With HSE06+rVV10 on r2SCAN+rVV10 geometries, we obtain for one Au atom on free-standing pristine monolayer 1T-ZrS2 (remark: not checked against measurements) a barrier to pass through the sheet from its deepest site of 2.20 eV. Calculations on Zr single atom on defective free-standing 1H-MoSe2 monolayer with a seven-atom vacancy (1 Mo + its 6 Se neighbours) with rev-vdW-DF2 on r2SCAN+rVV10 geometries (remark: not checked against measurements; the empty opening is metastable; leaving the opening costs more) yield a barrier to pass through the sheet from its deepest site of 0.43 eV. With r2SCAN+rVV10, we obtain for one Bi adatom on free-standing monolayer 1H-MoS2 with one Mo replaced by Re (remark: not checked against measurements; assumes that the spin changes freely) a barrier to pass through the sheet from its deepest site of 6.83 eV. With RPBE on r2SCAN+rVV10 geometries, we obtain for one Zr atom on free-standing monolayer 1T-SnS2 with one S vacancy in the upper face (remark: not checked against measurements; may not be converged; the highest hop lies on one face, not in the crossing; a lower state that displaces an atom of the sheet isn't counted) a barrier to pass through the sheet from its deepest site of 2.58 eV.